crystal, symmetry, case, experiment, theory, remark, result
Cl₈Hg₂K₂Pd, C2/m, +3% equibiaxial strain in (100), -, LDA, doubtful: it relaxed to a cell whose proportions differ from the given one's by over 8%, computed band gap E_g 1.5 eV
Co₈Pt, I4/mmm, at the lattice parameters of Co₈Ni, -, r2SCAN, -, elastic stiffness constant C13 218.7 GPa; elastic stiffness constant C33 362.6 GPa; elastic stiffness constant C44 172.2 GPa; maximum atom-resolved spin moment 1.926 μ_B; Poisson's ratio (Voigt–Reuss–Hill average) 0.301; longitudinal sound speed in the polycrystalline material 6.118 km s⁻¹
rhombohedral perovskite KNbO₃, -, -, -, r2SCAN, doubtful, orientationally averaged effective hole mass (harmonic average) 1.690 m₀
AlMn₃Te₆, Pm, -, -, LDA, doubtful: it includes the strain energy of another functional's geometry, E_form -0.1 eV/atom
BaO₃Sn, R3̄, under an applied pressure of 5 GPa, "BaO3Sn (perovskite, Pm-3m) at ambient pressure: band gap = 3.0 eV (approximate)", PBEsol, -, computed band gap E_g 2.9 eV
Sr3Ta2TiO9, P-3m1, -, -, SevenNet-l3i5 (machine-learned potential), -, B_0 163 GPa
BiCaCu, Pnma, -, -, PBEsol, without LO-TO splitting, highest Γ-point phonon frequency 209 cm⁻¹
Sn₂Ta, P6₂22, -, -, PET-OMAD-S (machine-learned potential), -, B_0 128 GPa